Computed values

| Formula | Case | Theory | Remark | Energy of the transition state less that on the clean surface, both relative to the gas [eV] |
|---|---|---|---|---|
| CH3OH* → CH3O* + H* on Ir(111) with 1.9 hfac ligands per nm² preadsorbed | 1.61 nm² cell, hfac: hexafluoroacetylacetonate | RPBE//rev-vdW-DF2 | the barrier may be too high, as the path starts above the reactants' lowest state; the clean surface's cell may differ in width | 0.71 |
| the reaction AlH(CH3)2* → AlH(CH3)* + CH3* on Al/Sc-terminated Al3Sc(111) precovered with 8.6 Cl per nm² | 1.16 nm² cell | RPBE//rev-vdW-DF2 | it binds differently on the clean surface | 1.75 |
| reaction MoO2(acac)2* → MoO2(CH3C(O)CC(CH3)O)(acac)* + H* on Mo(110) precovered with 1.1 acac per nm² | 1.75 nm² cell, acac: acetylacetonate | rev-vdW-DF2 | this method missed its lab check on clean surfaces' barriers; the barrier may be far too high, as the path may not begin at the reactant's lowest pose; the search may have missed a lower arrangement of the layer; the clean surface's value is doubtful | 0.04 |
| conversion of adsorbed CH3OH to adsorbed CH2OH plus adsorbed hydrogen on Ru(10-15) covered beforehand by 1.2 DMPD per nm² | 1.69 nm² cell, dmpd: 2,4-dimethylpentadienyl | optB88-vdW//rev-vdW-DF2 | the same calculation in rev-vdW-DF2 missed its lab check on clean surfaces' barriers; the clean surface's cell may differ in width | 0.10 |
| reaction Ni(PF3)4* → Ni(PF3)3* + PF3* on the Ni/Si termination of NiSi(111) precovered by Cl at 5.2 per nm² | supercell area of 1.54 nm² | RPBE//rev-vdW-DF2 | the barrier may be too high, as the path starts above the reactants' lowest state; the layer rearranges into a higher form than its reference, and a lower one may exist; the search may have missed a lower arrangement of the layer; the clean surface was searched harder than the layer | 0.18 |
| acac dissociation from adsorbed Rh(acac)(CO)2 into Rh(CO)2* + acac* on Al-precovered Rh(211) (5.6 Al/nm²) | 1.78 nm² cell, acac: acetylacetonate | r2SCAN+rVV10//rev-vdW-DF2 | the same calculation in rev-vdW-DF2 missed its lab check on clean surfaces' barriers; the barrier may be too high, as the path starts above the reactants' lowest state; the slab's lower magnetic state isn't used; the clean surface's value is doubtful; further bonds break past the saddle | 0.24 |
| the reaction Ti(N(CH3)2)3(Cp)* → Ti(CH3NCH2)(N(CH3)2)2(Cp)* + H* on Si-terminated C54-TiSi2(111) precovered with 2.8 (Cp) per nm² | 1.82 nm² cell | rev-vdW-DF2 | this method missed its lab check on clean surfaces' barriers; it binds differently on the clean surface | 0.47 |
| the reaction SiH2I2* → SiHI2* + H* on Si-terminated PtSi(011) (axes b < a < c) precovered with 3.8 CH3 per nm² | 1.58 nm² cell | rev-vdW-DF2 | this method missed its lab check on clean surfaces' barriers; it binds differently on the clean surface | -0.13 |
| the reaction Co(CH2CHCH2)(CO)3* → Co(CH2CHCH)(CO)3* + H* on Si-terminated CoSi2(111) precovered with 5.4 CH3 per nm² | 1.49 nm² cell | rev-vdW-DF2 | this method missed its lab check on clean surfaces' barriers; the surface itself rearranges; it binds differently on the clean surface | 0.26 |
| the reaction AlI3* → AlI2* + I* on Al-terminated Al3Ta(110) precovered with 8.6 CH3O per nm² | 1.4 nm² cell | RPBE//rev-vdW-DF2 | the layer has a lower arrangement that the search missed; the surface itself rearranges; only an estimate, as no saddle converged; it binds differently on the clean surface | 3.17 |
| reaction TiCpCl3* → Ti(cyclo[CCHCHCHCH])Cl3* + H* on Al-terminated γ-TiAl(110) precovered with 5.8 C2H5 per nm² | supercell area of 1.37 nm² | optB88-vdW//rev-vdW-DF2 | the same calculation in rev-vdW-DF2 missed its lab check on clean surfaces' barriers; the surface itself rearranges; may include a further rebuilding of the surface; it binds differently on the clean surface | 1.91 |
| SiH3CH3(ads) → SiH2CH3(ads) + H(ads) on Si-terminated NbSi2(10-12), N(CH3)2-precovered at 3.9 nm⁻² | supercell area of 1.53 nm² | rev-vdW-DF2 | this method missed its lab check on clean surfaces' barriers; the layer rearranges into a higher form than its reference, and a lower one may exist; it binds differently on the clean surface | 0.77 |
| splitting of surface-bound SiH2Cl2 into adsorbed SiHCl2 and one hydrogen adatom on the silicon-terminated (10-12) face of TaSi2 precovered with 9.2 chlorine atoms per square nanometer | supercell area of 1.53 nm² | rev-vdW-DF2 | this method missed its lab check on clean surfaces' barriers; the layer has a lower arrangement that the search missed; the barrier may be too high, as the path starts above the reactants' lowest state; the surface itself rearranges; counts from the reactant's rearranged layer; the top may be too high, as its layer is in a higher form than the reactant's; may include a further rebuilding of the surface; the layer is metastable; it binds differently on the clean surface | 2.96 |
| Mo(C6H6)2(ads) → Mo(C6H6)(ads) + C6H6(ads) on Si-terminated MoSi2(112) (tetragonal phase) precovered with 19.4×10¹⁴ Mo atoms/cm² | supercell area of 1.65 nm² | RPBE//rev-vdW-DF2 | the barrier may be far too high, as the path may not begin at the reactant's lowest pose; the surface itself rearranges; the clean surface's value is doubtful; only an estimate, as no saddle converged; it binds differently on the clean surface | -3.99 |
| the reaction Si3H8* → SiH3SiH2* + SiH3* on Co/Si-terminated CoSi(100) precovered with 13.7 Si per nm² | 1.17 nm² cell | optB88-vdW//rev-vdW-DF2 | the same calculation in rev-vdW-DF2 missed its lab check on clean surfaces' barriers; it binds differently on the clean surface | 3.20 |
| the reaction AlCl2F* → AlCl2* + F* on Al/Ir-terminated IrAl(110) precovered with 11.7 F per nm² | 1.02 nm² cell | rev-vdW-DF2 | this method missed its lab check on clean surfaces' barriers; the layer has a lower arrangement that the search missed; the surface itself rearranges; the layer rearranges into a higher form than its reference, and a lower one may exist; may include a further rebuilding of the surface; only an estimate, as no saddle converged; the clean surface's value is doubtful | 0.95 |
| the reaction Si3H8* → SiH3SiHSiH3* + H* on Si-terminated IrSi(011) (axes b < a < c) precovered with 5.1 F per nm² | 1.57 nm² cell | optB88-vdW//rev-vdW-DF2 | the same calculation in rev-vdW-DF2 missed its lab check on clean surfaces' barriers; the saddle is mainly another motion than the bond's breaking; the clean surface's value is doubtful | -0.30 |
| reaction Ni(CH2CHCH2)(Cp)* → Ni(cyclo[CCHCHCHCH])(CH2CHCH2)* + H* on Ni-terminated δ-Ni2Si(100) (axes b < a < c) precovered with 13.4 Si per nm² | supercell area of 1.05 nm² | rev-vdW-DF2 | this method missed its lab check on clean surfaces' barriers; the surface itself rearranges; DFT didn't follow the whole path; it binds differently on the clean surface | 0.69 |
| reaction Ni(dmap)2* → Ni(dmap)* + dmap* on Al/Ni-terminated NiAl(110) precovered with 21.9 Ni per nm² | 1.64 nm² cell, dmap: 1-dimethylamino-2-propoxide | RPBE//rev-vdW-DF2 | may include the slab's own magnetism; the program warned about an electronic state; the clean surface was searched harder than the layer; DFT didn't follow the whole path; it binds differently on the clean surface; the clean surface's value is doubtful | -0.93 |